Within r²SCAN, an O atom (bonded to 3 In and 1 Ga; 2.52 Å from the defect) at interstitial H (charge +1; as a hydroxyl; nearest metals In at 2.5 Å, In at 2.7 Å, In at 2.7 Å, In at 2.7 Å and Zn at 2.7 Å) in amorphous multicomponent oxide with In, Ga and Zn cations in a mole ratio of 2:2:1 (remark: such values missed their lab check; a learned potential made the glass; includes a lasting rearrangement of the glass; the sign means little, as η is near 1) is found to have a quadrupole coupling C_Q of ¹⁷O of 1.61 MHz and a field-gradient asymmetry η of 0.96.